Calculated properties

HSE gives Cs1 F1 H3 O3 P1 (P2_1/c, monoclinic) a computed bandgap energy of 8.5 eV.
r²SCAN predicts that Ga6 Sc1 (P4/nbm, tetragonal) has an unscreened Drude plasma energy of 4.67 eV, a smallest eigenvalue of the unscreened plasma frequency tensor of 3.39 eV, an energy of the lowest plasmon mode of 14.17 eV, a LSPR quality factor −ε′/ε″ (λ = 633 nm) of 0.10, an absorptance averaged over the solar spectrum in the opaque limit of 33 % and a T_lum (film thickness 10 nm) of 11 %.
r2SCAN+rVV10 predicts that Ba6P2NS (P21/c) has a worst-axis resistivity scaling figure of merit ρ0 × λ of 171 ×10⁻¹⁶ Ω m² and a charge-current spin polarization Pj of 73 %.
r2SCAN+U gives MnCr2Ti3(PO4)6 (P1) an effective electron mass at 8° to the [101] direction of 20 m_0.
r²SCAN predicts that Ga7 In1 Zn12 (R-3m, rhombohedral) has a worst-axis resistivity scaling figure of merit ρ0 × λ of 14.6 ×10⁻¹⁶ Ω m².
r²SCAN predicts that LiTiO(PO4) (lithium titanium oxyphosphate) (Pnma, orthorhombic) has a mean Bader charge on lithium atoms of 0.91 e, a mean Bader charge on titanium atoms of 2.37 e, a mean Bader charge on phosphorus atoms of 3.90 e and a mean Bader charge on oxygen atoms of -1.44 e.
r²SCAN predicts that As1 P1 Ru1 (Pmn2_1, orthorhombic) has an elastic shear modulus of 134 GPa, an elastic modulus (E) of 321 GPa, a Poisson ratio of 0.20, a ρ of 7.30 g/cc, a modulus of hydrostatic compression of 177 GPa and a universal anisotropy index (5G_V/GR + KV/KR − 6) of 0.45. In experiments on As1 P1 Ru1 (loellingite, Pnnm), the density is 7.41 g/cm³ (298 K).
HSE predicts that Cl9 Cs3 Mg2 Pu1 (P-3m1, trigonal) has a computed minimum direct band gap of 1.52 eV.
r²SCAN gives Ag2 Cu1 F4 (Cmmm, orthorhombic) a nearest-neighbour bond length d(Cu–F) of 1.88 angstrom and a nearest-neighbour bond length d(Ag–F) of 2.36 angstrom.
r²SCAN predicts that Mn1 S2 Zr6 (P-62m, hexagonal) has an unsigned quadrupole coupling constant (QCC) of S of 2.57 MHz and a highest ν_NQR(S) of 1.29 MHz.
r2SCAN+rVV10 predicts that C18H10F4I2OS (P-1, triclinic) has an unsigned quadrupole coupling constant (QCC) of S of 32.4 MHz and a highest ν_NQR(S) of 16.4 MHz.
r²SCAN predicts that VMoRh6 (P4/mmm) has an imaginary dielectric function ε2 (interband only) at 3 eV of 25 and an imaginary dielectric function ε2 (interband only) at 5 eV of 5.7.
r2SCAN+U gives LiFeMo2O8 (P-1) a net spin moment of 0.0 μB/atom.
r²SCAN predicts that BaGeF6 (barium fluorogermanate) (Fm-3m, cubic) has an elastic constant C11 of 117 GPa, an elastic constant C12 of 10.4 GPa and an elastic constant C44 of 4.6 GPa.
r²SCAN gives MnCo2AlC (P4/mmm) a V/N of 11 Å³ per atom.
r²SCAN predicts that Ac1 N3 Na1 Nb1 (C2/c, monoclinic) has a formation energy from the elements of -1.1 eV per atom.
r²SCAN predicts that Pt2 W1 (Cmcm, orthorhombic) has a mean Bader basin volume V_Bader of W of 13.0 Å3 and a mean Bader basin volume V_Bader of Pt of 16.3 Å3.
r2SCAN+rVV10 predicts that C14H26N4O8S (P1, triclinic) has a formation energy from the elements of -0.4 eV per atom.
r²SCAN gives BaSr4Ca (P4/mmm) a n(Ba 5p) per atom summed over filled states of 6.0 and a mean energy of the filled barium 5p states measured from the Fermi level of -14.61 eV.
r2SCAN+U gives F6 Mn2 Sn1 (P-31m, trigonal) an effective mass of electrons of 0.74 m_0.
r²SCAN gives La4 O12 Zr3 (P-1, triclinic) an elastic shear modulus of 66.3 GPa, an elastic modulus (E) of 174 GPa, a Poisson ratio of 0.31, a ρ of 5.96 g/cc, a modulus of hydrostatic compression of 153 GPa and a universal anisotropy index (5G_V/GR + KV/KR − 6) of 0.23.
r2SCAN+U gives Fe1 O8 Rb1 S2 (P-3, trigonal) a largest on-site spin moment (sphere-integrated) of 4.07 Bohr magnetons.
r²SCAN gives Sc8CoGa3 (P63mc) a n(Sc 3d) per atom summed over filled states of 1.8, a mean energy of the filled scandium 3d states measured from the Fermi level of -1.39 eV, a n(Co 3d) per atom summed over filled states of 7.9, a mean energy of the filled cobalt 3d states measured from the Fermi level of -1.69 eV, a n(Ga 4s) per atom summed over filled states of 1.3 and a mean energy of the filled gallium 4s states measured from the Fermi level of -6.47 eV.
r²SCAN gives Ag2 As2 Pd3 (C2/m, monoclinic) a n(As 4p) per atom summed over filled states of 3.5 and a mean energy of the filled arsenic 4p states measured from the Fermi level of -4.13 eV.